amorphous InGaZnO4 quenched at 3 K/ps, Ga atom (bonded to 4 O at 1.80 to 1.89 Å), quenched sample no. 8, free of defects
functional: LAK on r²SCAN geometries
remark: such values missed their lab check; a learned potential made the glass; the sign means little, as η is near 1
⁷¹Ga C_Q: -14.7 MHz

amorphous Ga2O3, Ga atom (bonded to 6 O at 1.89 to 2.14 Å), defect-free, quenched sample 4
functional: HSE06 on r²SCAN geometries
remark: such values missed their lab check; a learned potential made the glass
⁷¹Ga C_Q: -17.6 MHz